[DFT (r2SCAN)] AlRh (space group Pm3̄m, cubic), Sc on Al's site at the antiphase boundary on (110), 1/2[11̄1] shift, after a sideways translation away from the ideal geometry (remark: not checked against measurements): segregation energy at the site closest to the fault plane (negative = bound) = -0.075 eV
[r2SCAN+rVV10 on rescaled rev-vdW-DF2 geometries] P in place of one Ni atom 1.4 Å below the Al-terminated NiAl(100) surface (remark: the same calculation in rev-vdW-DF2 missed its lab check on pure metals; metastable, as the impurity lies over 1 eV lower away from the site): energy of segregation from the corresponding site 4.3 Å deep to this site (negative if favorable) = -0.44 eV
[r2SCAN (VASP)] InP (space group F4̄3m, cubic), Bi on P's site at the intrinsic stacking fault on (111), q = 0 (remark: not checked against measurements): segregation energy at the site closest to the fault plane (negative = bound) = -0.007 eV, minimum segregation energy among sites near the fault, negative if attractive = -0.008 eV, change in the fault energy per 1% of sites (of the P sites, estimated for a dilute random solution) = 0.3 mJ/m²
[BEEF-vdW on rescaled rev-vdW-DF2 geometries] CoSi(100) slab with one F atom substituted at the Si site 3.0 Å below its Co/Si-terminated surface, off-site relaxation of F (remark: the same calculation in rev-vdW-DF2 missed its lab check on pure metals): energy of segregation from the corresponding site 4.4 Å deep to this site (negative if favorable) = -0.21 eV
[DFT (r2SCAN)] Ru (space group P6₃/mmc, hexagonal), Cr on Ru's site at the I1 stacking fault on (0001) (remark: not checked against measurements): segregation energy at the site closest to the fault plane (negative = bound) = -0.063 eV
[r2SCAN (VASP)] Al3Sc (space group Pm-3m), Sc on Al's site at the antiphase boundary on (111), with a shift of 1/2[1-10] (remark: not checked against measurements): segregation energy at the site closest to the fault plane (negative = bound) = -0.260 eV, minimum segregation energy among sites near the fault, negative if attractive = -1.380 eV, change in the fault energy per 1% of sites (of the Al sites, estimated for a dilute random solution) = -22.5 mJ/m²
[HSE06 on r2SCAN geometries] ZnSe (space group F4̄3m, cubic), Ag on Zn's site at the coherent twin boundary on (111), rotation-type twin, total supercell charge -1 (remark: not checked against measurements): dopant segregation energy at the site closest to the fault plane, taken from the side of the polar fault with the lower dopant energy, negative values meaning segregation is favored = -0.008 eV
[RPBE on r2SCAN geometries] AlRu (space group Pm3̄m, cubic), Pt on Al's site at the top of the slip by [001] on (110) (remark: not checked against measurements; the reference site may not be converged; the straight path's top, though a path that relaxes sideways is lower): segregation energy at the site closest to the fault plane (negative = bound) = 0.622 eV, minimum segregation energy among sites near the fault, negative if attractive = -0.180 eV
[DFT (r2SCAN)] ZnO (space group P6₃mc, hexagonal), Mg on Zn's site at the I1 stacking fault on (0001), q = 0 (remark: not checked against measurements): segregation energy at the site closest to the fault plane (negative = bound) = 0.005 eV, minimum segregation energy among sites near the fault, negative if attractive = 0.000 eV, Δγ per 1% of sites (dilute random solution estimate) = 0.4 mJ/m²
[PBEsol on r2SCAN geometries] Rh (space group Fm3̄m, cubic), Sn on Rh's site at the coherent twin boundary on (111) (remark: not checked against measurements): segregation energy at the site closest to the fault plane (negative = bound) = -0.049 eV, minimum segregation energy among sites near the fault, negative if attractive = -0.049 eV
[DFT (r2SCAN)] AlAs (space group F4̄3m, cubic), Cd on Al's site at the antiphase boundary on (110), translated along the interface relative to the ideal geometry, total charge -1 (remark: not checked against measurements; the reference site may not be converged): segregation energy at the site closest to the fault plane (negative = bound) = 0.102 eV, minimum segregation energy among sites near the fault, negative if attractive = -0.106 eV
[PBEsol on r2SCAN geometries] Mo (space group Im3̄m, cubic), Ti on Mo's site at the top of the slip by 1/2[1-11] on (110) (remark: not checked against measurements): segregation energy at the site closest to the fault plane (negative = bound) = 0.064 eV, minimum segregation energy among sites near the fault, negative if attractive = 0.022 eV
[HSE06 on r2SCAN geometries (VASP)] Ge (space group Fd3̄m, cubic), Tl on Ge's site at the extrinsic stacking fault on (111), q = -1 (remark: not checked against measurements): segregation energy at the site closest to the fault plane (negative = bound) = 0.016 eV, minimum segregation energy among sites near the fault, negative if attractive = -0.032 eV
[DFT (r2SCAN)] SiC (space group F4̄3m, cubic), interstitial Cu at the extrinsic stacking fault on (111), q = +1 (remark: not checked against measurements): energy of segregation from the guest's lower-energy side of the polar fault to its preferred site within or next to the fault (negative when bound) = 0.143 eV
[PBEsol on r2SCAN geometries] GaN (space group P63mc), interstitial Li at the extrinsic stacking fault on (0001), charge +1 (remark: not checked against measurements): energy of segregation from the guest's lower-energy side of the polar fault to its preferred site within or next to the fault (negative when bound) = -0.208 eV
[DFT (r2SCAN)] ZnTe (space group F4̄3m, cubic), Te vacancy at the coherent twin boundary on (111), rotation-type twin, total supercell charge 0 (remark: not checked against measurements): segregation energy at the site closest to the fault plane (negative = bound) = -0.003 eV, minimum segregation energy among sites near the fault, negative if attractive = -0.004 eV